Calculated properties

* dissociative electron attachment to gas-phase SiCl2Br yielding Cl⁻ and SiClBr: PBE0-D3(BJ)//ωB97X-D3(BJ) (remark: not checked against measurements) 0 K thermochemical threshold energy -0.52 eV
* adsorbed cyclo-CH2CH2CH2CHCH on the Si-terminated (210) surface of HfSi (indexed with b < c < a): r2SCAN+rVV10//rev-vdW-DF2 (remark: the same calculation in rev-vdW-DF2 missed its lab check on binding energies) harmonic free energy of adsorption at 10 Pa and 200 °C 0.25 eV, harmonic free energy of adsorption at 10 Pa and 300 °C 0.50 eV, harmonic free energy of adsorption at 10 Pa and 400 °C 0.75 eV
* N-for-O substitution in amorphous Ga-Zn oxide with 2 Ga to every 1 Zn, O position with first-shell Ga at 1.87, 1.90, 1.94 Å in the undefected host, EF at the CB minimum, (1/2)N2 and (1/2)O2 as energy references: HSE06 hybrid DFT (remark: a learned potential made the glass; not checked against measurements, and a related check on crystals missed; a single hole may be bound too weakly; one site in one model) formation energy of the defect in the 0 charge state 4.35 eV
* monoclinic InGaZnO4 (P2/m), Ir on the Ga site, ordered cation distribution, stable (not metastable) configuration for each charge state: DD-r2SCAN (remark: the supercell may bias an open shell's anisotropy; not checked against measurements) dE_f/dε for biaxial strain in the (001) plane, tension positive, q = 0 -90 meV/%, strain derivative of the defect formation energy under uniaxial tension along [100], charge state 0 8 meV/%
* HfHCl⁻(g) → HfCl(g) + H⁻(g): ωB97M-V//ωB97X-D3(BJ) (remark: not checked against measurements) E_diss at 0 K 3.05 eV
* NH2/NH-terminated amorphous Si3N4 (4.3 NH2/nm², 4.3 NH/nm²), reaction N-H* + Mo(NtBu)2(NMe2)2 → N-Mo(NtBu)2(NMe2)* + HNMe2 (Mo(NtBu)2(NMe2)2 = bis(tert-butylimido)bis(dimethylamido)molybdenum) at a full inhibitor layer of butanal (bound by butanal → C4H8O*; 0.9 per nm²), lateral cell area: 1.16 nm²: HSE06-D3(BJ)//r2SCAN+rVV10 (remark: not checked against measurements; its edge-sharing tetrahedra may be unusually reactive; one patch of a glass that a learned potential made; the slab has a lower form) ETS relative to the separated reactants -0.48 eV, change in transition-state energy due to the inhibitor (inhibited − uninhibited, most favorable site on each) 0.02 eV, E(adsorbed products) − E(separated reactants) -1.27 eV, reaction energy from the separated reactants to the separated products -0.93 eV
* the gas-phase dissociative ionization e⁻ + Ga(hfac) → Ga + hfac⁺ (rearranged) + 2 e⁻, hfac: hexafluoroacetylacetonato: r2SCAN-D4//ωB97X-D3(BJ) (remark: not checked against measurements) 0 K thermochemical threshold energy 14.68 eV
* step from cyclo[CCH2CH2CH(O)CHCH2CH2CH]* and O* (initial state) to cyclo[CCH(O)CH2CH2CCHCH2CH2]* and OH* (final state) on the Ru(0001) facet: harmonic transition-state theory on RPBE//rev-vdW-DF2 log10 k_fwd (s⁻¹ per site, unit coverages) at 200 °C -1.0, log10 k_fwd (s⁻¹ per site, unit coverages) at 300 °C 1.5, log10 k_fwd (s⁻¹ per site, unit coverages) at 400 °C 3.2, log10(k_rev/s⁻¹) at 300 °C, per site at unit coverages 5.8
* α-cristobalite SiO2(101) with 4.9 single silanols per nm², C atom (bonded to 3 H and Al; one of 5 alike) of intact adsorbed Al2Me6, coverage 0.61 per nm²: HSE06 ΔSCF on r2SCAN+rVV10 geometries (remark: not checked against measurements; partly dissociated, with a bond stretched by over 18%) core-level C 1s binding-energy shift (relative to C bonded to 3 H and Al in gaseous Al2Me6) -0.54 eV
* zincite (ZnO), Cu on the Zn site complexed with In on the Zn site, charge 0, atom: In with 4 O at 2.03 to 2.12 Å, part of the defect: r2SCAN ΔSCF (remark: such values missed their lab check, which had only other elements) ΔEB(In 3d) relative to In_Zn (q = +1) -0.66 eV, In 3d initial-state CLS vs. In_Zn (q = +1) -0.57 eV, final-state relaxation contribution to the In 3d BE shift (reference: In on the Zn sublattice at charge +1) -0.09 eV
* amorphous In-Ga-Zn-O (In:Ga:Zn = 1:3:2), O atom (bonded to 2 Ga and 1 Zn; 3.16 Å from the defect) at an O vacancy (charge +2; the missing O was bonded to 3 Ga; nearest metals Ga at 2.3 Å, Ga at 2.6 Å, Ga at 2.8 Å, Ga at 2.8 Å and Zn at 2.9 Å): r2SCAN meta-GGA (remark: not checked against measurements; a learned potential made the glass; without the cell's charged background, about 0.2 eV higher per unit of positive charge; with the core hole its sign may differ) initial-state contribution to the O 1s binding energy shift from the average over O atoms in the defect-free film 0.09 eV, initial-state contribution to the O 1s binding energy shift, referenced to the same atom with no defect present 0.09 eV
* gas-phase dissociative ionization e⁻ + CF3CHFCF3 → i-C3F7⁺ + H + 2 e⁻, parent molecule: 1,1,1,2,3,3,3-heptafluoropropane: PBE0-D3(BJ)//ωB97X-D3(BJ) 0 K thermochemical threshold energy 14.18 eV
* free pair of neutral bromine and niobium atoms, pair energy minus the sum of the isolated-atom energies, lowest state found: scalar-relativistic MP2 (remark: not checked against measurements) interaction energy ΔE_int at 0.4 Å 4206.7 eV, interaction energy ΔE_int at 0.45 Å 3059.8 eV, interaction energy ΔE_int at 0.5 Å 2223.6 eV, interaction energy ΔE_int at 0.6 Å 1183.0 eV, interaction energy ΔE_int at 0.7 Å 686.8 eV, interaction energy ΔE_int at 0.8 Å 427.3 eV
* missing O atom near the interface of amorphous Al2O3 with amorphous SiO2, depth 1.2 Å in a-Al2O3 from interface 1, site with 3 Al bonds, Fermi level at the a-Al2O3 valence-band maximum, referenced to O2 molecules: HISS (remark: one site in one model; a nearby site is lower; a lower state of another sort isn't counted; includes a wider rearrangement of the stack; a lower structure may be missing; not checked against measurements) formation energy, charge state +2 -1.56 eV
* gas-phase dissociative electron attachment e⁻ + GaHEt2 → GaHEt + C2H5⁻: CCSD(T)//ωB97X-D3(BJ) (remark: not checked against measurements) 0 K thermochemical threshold energy 3.27 eV
* AlCl3 adsorbed on the clean InP(110) surface, 0.68 intact molecules per nm²: rev-vdW-DF2//r2SCAN+rVV10 (remark: the same calculation in r2SCAN+rVV10 missed its lab check; counts from the monomer, though the vapour can be largely dimers) E_ads (negative for stable adsorption) -2.13 eV
* amorphous indium gallium oxide with an atomic In:Ga ratio of 3:1, O atom (bonded to 3 In and 1 Ga at 1.90 to 2.48 Å), defect-free quenched configuration #2: LAK on r2SCAN geometries (remark: such values missed their lab check; a learned potential made the glass) C_Q(¹⁷O) -2.26 MHz
* amorphous In-Ga-Zn-O (In:Ga:Zn = 3:1:2), In atom (neighbours O at 2.10, 2.16, 2.18, 2.19 and 2.20 Å; nearest metal Ga at 2.97 Å; 2.5 Å from the defect) at an O vacancy (charge +1; the missing O was bonded to 1 In, 1 Ga and 2 Zn; nearest metals Zn at 2.1 Å, Zn at 2.1 Å, In at 2.5 Å, Ga at 2.9 Å and Ga at 3.2 Å): HSE06 on r2SCAN geometries (remark: a learned potential made the glass; it may ionize in a larger cell; this form is never the stable one in HSE06) atomic s spin population ρs in the PAW sphere 0.009 electrons, p-projected spin density integrated over the atomic PAW sphere 0.004 electrons, on-site d spin population (PAW sphere) 0.002 electrons
* hawleyite (CdS), Ta on the Cd site: DD-RSH-CAM (remark: a further charge may be stable) highest thermodynamically stable charge state 3 e, q_min (lowest stable charge state) 0.00 e
* gas-phase dissociative ionization e⁻ + BH3(SMe2) → BH3 + Me2S⁺ + 2 e⁻: ωB97M-V//ωB97X-D3(BJ) (remark: not checked against measurements) 0 K thermochemical threshold energy 9.62 eV
* model native oxide of Mo: a-MoO3, 4.1 OH nm⁻², tricarbonyl(trimethylenemethane)ruthenium adsorbed on a full inhibitor layer of (dimethylamino)trimethylsilane (bound by SiMe3(NMe2) + H* → SiC3H9* + C2H7N; 2.7 per nm²), lateral cell area: 1.46 nm²: optB88-vdW//r2SCAN+rVV10 (remark: not checked against measurements; one patch of a glass that a learned potential made) molecular ΔE_ads (negative for binding) -0.69 eV
* diffusion of the Co self-interstitial along the coincidence interface of B20 CoSi(001) with Ru(0001), heterointerface cell of 5:15 surface cells at 11.6°, Ru lattice strained to fit by 2.5% and -1.4%: DFT (PBEsol) (remark: the same calculation in r2SCAN missed its lab check; an idealized interface; the defect's lowest form includes an antisite, and might come apart; not relaxed in its magnetic state; the interface was relaxed in a higher electronic state) ΔE_seg (reference: same defect in bulk CoSi, negative = segregation favored) -2.81 eV
* tetragonal (P42/nmc) HfO2 with Y on 6.25% of the cation sites and Nb on 6.25% of the cation sites, stress-free, one quasi-random Hf28Y2Nb2O64 cell: r2SCAN+rVV10 (remark: the tetragonal cell is distorted, and is tetragonal only on average) CN_eff(Y) 7.6, average length of bonds to Y 2.304 angstrom, CN_eff(Hf) 6.6, average length of bonds to Hf 2.135 angstrom, CN_eff(Nb) 4.5, average length of bonds to Nb 1.927 angstrom
* amorphous Al2O3 with 7.2 OH groups/nm², Si atom (bonded to 3 H and N) of intact adsorbed SiH3(NEt2), adsorbed at an areal density of 0.90/nm²: HSE06 ΔSCF on r2SCAN+rVV10 geometries (remark: its lab check passed, but had no case like this; one small patch, and a learned potential made the glass; the surface is metastable, as it has a lower form) Si 2p3/2 binding energy (referenced to the vacuum level of the adsorbate-free surface, calibrated to one measured line) 106.83 eV